Computed values

- Sn4GeS5Se5 [P3m1]: RPBE calculated HOMO-LUMO energy gap ΔEHL 0.104 eV
- monoclinic ordered Si0.5Ge0.3Sn0.2 [Cm]: DFT-LDA calculated HOMO-LUMO energy gap ΔEHL 0.000 eV